DFT results

According to r2SCAN, an O atom (bonded to 2 In and 2 Zn; 2.74 Å from the defect) at interstitial H (charge -1; as H on metal; nearest metals Zn at 1.6 Å, Zn at 1.7 Å, In at 2.9 Å, In at 3.1 Å and Zn at 3.3 Å) in amorphous 2:1:3 indium-gallium-zinc oxide (remark: such values missed their lab check; a learned potential made the glass; usually not the lowest form at this charge) has a ¹⁷O C_Q of 2.36 MHz and a quadrupole asymmetry parameter η of 0.49.
At the DD-PBE0 on HSE06 geometries level, a defect pair of a substitutional Ga impurity at the Si site and a substitutional N impurity at the O site in low quartz (SiO₂) (charge -1, spin 1/2, about C1 symmetry, nucleus: Si with 3 O at 1.62 to 1.63 Å and 1 N at 1.69 Å, 1.69 Å from the atom with the most spin) (remark: the isotropic part lacks core polarization) shows a Fermi-contact hyperfine coupling a for silicon-29 of 46.8 MHz and an axial component b of the ²⁹Si hyperfine tensor (A∥ = a + 2b) of 1.34 MHz.
According to scalar-relativistic CCSD(T), an isolated Cr⁰–Sn⁰ atom pair (lowest electronic state found, classical scattering by the repulsive part of the potential, by centre-of-mass energy) (remark: not checked against measurements; less sure, as one determinant describes the pair poorly) has a transport cross section at 100 eV of 4.56 Å², a transport cross section at 300 eV of 2.77 Å², a transport cross section at 1000 eV of 1.44 Å² and a transport cross section at 3000 eV of 0.759 Å².
According to HSE06-D3//r2SCAN+rVV10, C2H5 adsorbed on hydroxylated α-Al2O3(0001), with 15.3 bridging OH per nm² (coverage 0.73 per nm², intact) (remark: not checked against measurements) has an E_slab+ads − E_slab − E_ads,free of -0.33 eV.
At the r2SCAN level, an In atom (neighbours O at 1.95, 2.03, 2.04 and 2.07 Å; nearest metal In at 3.12 Å; 4.68 Å from the defect) at an O vacancy (charge +1; the missing O was bonded to 2 In and 1 Ga; nearest metals Ga at 1.9 Å, In at 2.0 Å, In at 2.7 Å, In at 3.3 Å and In at 3.5 Å) in a-InGaO (In:Ga = 2:1) (remark: not checked against measurements; a learned potential made the glass; it may ionize in a larger cell; this method's Ga and In couplings were 30 to 70% too small in two measured radicals; the isotropic part lacks core polarization; this form is never the stable one in HSE06) shows a Fermi contact term for ¹¹⁵In of 59.5 MHz, an A_min(¹¹⁵In) (hyperfine principal value of smallest magnitude) of 58.2 MHz, a principal value of A(¹¹⁵In) with the second-largest magnitude of 58.9 MHz and a largest-magnitude principal value of the ¹¹⁵In hyperfine tensor of 61.5 MHz.
At the PBE0-D3(BJ)//ωB97X-D3(BJ) level, I⁻ production by DEA to gas-phase SnClI₃ with SnClI₂ as the neutral fragment (remark: not checked against measurements) shows a thermochemical reaction threshold ΔE(0 K) of -0.67 eV.
According to harmonic transition-state theory on optB88-vdW//rev-vdW-DF2, the reaction SiH3F* → SiH3* + F* on Mo(110) (remark: the same calculation in rev-vdW-DF2 missed its lab check on barriers; it probably has a faster way to split) has a log10 k_fwd (s⁻¹) at 200 °C of -0.8, a log10 k_fwd (s⁻¹) at 300 °C of 1.6, a log10 k_fwd (s⁻¹) at 400 °C of 3.2, a common logarithm of the rate constant of the back reaction in s⁻¹ per site, at 300 °C and unit coverages of 2.0 and a base-10 logarithm of the reactive sticking coefficient at 300 °C of 0.0.
At the r2SCAN level, a Si self-interstitial in RhSi (Pnma) (remark: may depend on the cell's size) shows an Ω_rel (supercell size: 192 sites) of 14.8 Å^3, a distance from the point-defect atom to the closest silicon atom of 2.28 Å and a Bader charge of the Si defect atom of 0.70 e.
At the r2SCAN+rVV10 with PBEsol's Born charges and ε∞ level, LaScO₃ crystallized in a perovskite lattice ((001) film at 0% biaxial strain, space group Pnma, pseudocubic axes a ≤ b, single domain at 0 K and fixed strain) (remark: not checked against measurements) shows an average static dielectric constant of 29.7, a static k value in the film thickness direction of 29.7, a static k-value in the a direction of 29.5, a static ε_r along b of 30.1 and a static relative permittivity along the c axis of 29.7.
At the PBEsol ΔSCF on HSE06 geometries level, a Ga atom (bonded to 3 N at 1.97 to 2.01 Å; 1.9 Å from the defect's centre; 5.9 Å into the Al0.25Ga0.75N from the interface at the Ga face (0001) of Al0.25Ga0.75N) at an N vacancy (charge 0; spin moment 1 μB; 6.1 Å into the Al0.25Ga0.75N from the interface at the N face (000-1) of Al0.25Ga0.75N) in a stack of Al₂O₃ on (0001)-oriented Al₀.₂₅Ga₀.₇₅N (remark: atoms' shifts narrowly missed their lab check; one small model of the interface; the glass has partly ordered; the mean of any spin-split line) shows a Ga 2p binding energy shift referenced to the average in the interior of defect-free Al₀.₂₅Ga₀.₇₅N of -0.39 eV.
According to HSE06 on r2SCAN geometries, an O atom (bonded to 3 In and 1 Ga; 3.96 Å from the defect) at interstitial H (charge +1; as a hydroxyl; nearest metals Ga at 2.6 Å, In at 2.6 Å, In at 2.6 Å, In at 3.0 Å and Zn at 3.2 Å) in amorphous 3:1:1 indium-gallium-zinc oxide (remark: such values missed their lab check; a learned potential made the glass; the sign means little, as η is near 1) has a ¹⁷O C_Q of -2.77 MHz.
According to r2SCAN, O-vacancy defect near the interface of an amorphous SiO₂ film on amorphous InGaZnO₄ (1.3 Å into the amorphous InGaZnO4 from interface 1) (remark: one site in one model; a metastable level in HSE06; the glass itself may hold the carrier; the same calculation in HSE06 missed its lab check) has a +1/0 CTL referenced to the VBM of amorphous InGaZnO₄ of 1.20 eV.
According to LAK on r2SCAN geometries, an O atom (neighbours Zn at 1.90 Å (which has 4 O), Zn at 2.06 Å (4 O), In at 2.23 Å (6 O), Zn at 2.26 Å (4 O); H at 2.28 Å; 2.28 Å from the defect) with the most spin in its sphere at interstitial H (charge 0; as H on metal; nearest metals Zn at 1.7 Å, Zn at 1.8 Å, In at 2.8 Å, Zn at 2.9 Å and Zn at 3.3 Å) in a-InZnO (In:Zn = 1:2) (remark: a learned potential made the glass; the structure isn't a minimum in HSE06; this form is never the stable one in HSE06) has a l = 0 component of the spin population in the atom's PAW augmentation sphere of 0.007 electrons and a p-orbital spin population in the atom's PAW sphere of 0.226 electrons.
According to CCSD(T)//ωB97X-D3(BJ), the reaction RhOI(g) + e⁻ → RhO⁻(g) + I(g) (remark: not checked against measurements; some of this molecule's thresholds have a large triples correction; spin-contaminated) has a thermochemical reaction threshold ΔE(0 K) of 0.76 eV.
At the LDA on rescaled PBEsol geometries level, the Ni impurity on the (111) surface of Rh (Fm3̄m) (unreconstructed, with the B step (close-packed, with a triangular microfacet), on the vicinal (332) surface with terraces 12.3 Å wide, one Ni per 8.0 Å of step, with Ni as an adatom on the terrace, in an hcp hollow) shows a local magnetic moment on Ni of 0.0 μB.
At the scalar-relativistic CCSD(T) level, an isolated F⁰–La⁰ atom pair (lowest electronic state found, spin-unrestricted) (remark: unlike r2SCAN's) shows a N_α − N_β at R = 0.7 Å of 0.00, a N_α − N_β at R = 1 Å of 0.00 and a N_α − N_β at R = 1.1 Å of 0.00.
According to scalar-relativistic r2SCAN, an isolated Nb⁰–Ir⁰ atom pair (lowest electronic state found, relative to the separate atoms) (remark: not checked against measurements) has an interatomic potential at 0.8 Å of 651.8 eV, an interatomic potential at 0.9 Å of 385.5 eV and an interatomic potential at 1 Å of 229.9 eV.
At the r2SCAN+rVV10 level, a C atom (bonded to 3 F and C; one of 2 alike) of intact adsorbed hexafluoroacetylacetone (enol) on clean monoclinic ZrO₂(1̄11) slab (coverage 0.75 per nm²) (remark: at best metastable, as a reacted form is lower) shows a C-F bond length (min) of 1.33 Å, a longest C–F bond length of 1.34 Å, a carbon–carbon bond length of 1.55 Å and a Δz above the uppermost heavy atom of the adsorbate-free surface of 2.2 Å.
At the PBEsol level, the anatase polymorph of TiO₂ with substitution of 1 Ti by Al and 1 O by F in every 16 formula units (lowest arrangement found, stress-free, space group Pm) (remark: not checked against measurements) shows a lowest Γ-point optical phonon frequency (48-atom cell, no LO-TO splitting) of 71 cm-1 and a highest zone-centre optical phonon frequency in the 48-atom cell without LO-TO splitting of 841 cm-1.
According to r2SCAN, an O atom (bonded to 2 In, 1 Ga and 1 Zn; 3.23 Å from the defect) at interstitial H (charge +1; as a hydroxyl; nearest metals Ga at 2.4 Å, Zn at 2.6 Å, Zn at 2.8 Å, Ga at 2.8 Å and In at 3.0 Å) in amorphous 1:1:2 indium-gallium-zinc oxide (remark: such values missed their lab check; a learned potential made the glass) has a ¹⁷O C_Q of 2.15 MHz and a quadrupole asymmetry parameter η of 0.40.
According to r2SCAN + spin-orbit coupling, LuAuIn (P6̄2m) (r2SCAN structure) has a ρ₀λ product along a (constant mean free path approximation) of 75.0 ×10⁻¹⁶ Ω m², a ρλ along the c axis at constant λ of 10.8 ×10⁻¹⁶ Ω m² and a constant-mean-free-path ρλ (harmonic mean over the three principal axes) of 25.2 ×10⁻¹⁶ Ω m².
At the transition-state theory on HSE06-D3(BJ)//r2SCAN+rVV10 level, the reaction Sn (adatom) + Ge (top layer) → Sn (top layer) + Ge (adatom) (an adatom's exchange into the top layer) on clean Si(001)-2×1 whose outermost atomic layer is Ge (2.36 nm² cell) (remark: not checked against measurements; a spin crossing wasn't calculated; its electronic state is in doubt) shows a log10 k (k in s⁻¹) at 400 °C of 4.4, a log10 k (k in s⁻¹) at 600 °C of 6.4, a log10 k (k in s⁻¹) at 800 °C of 7.6 and a log10 k (k in s⁻¹) at 1000 °C of 8.4.
At the r2SCAN level, the Ru-H pair (Ru on Al's site and interstitial H) in Al (Fm-3m) (108-site supercell) shows a Ru–H separation in the most stable configuration found of 3.33 Å.
At the ωB97X-D3(BJ) level, gaseous GeEt3Cl⁺ (doublet, cation of: chlorotriethylgermane) shows a highest Hirshfeld spin population on one ethyl ligand of 0.67 and a Hirshfeld spin density on Cl of 0.06.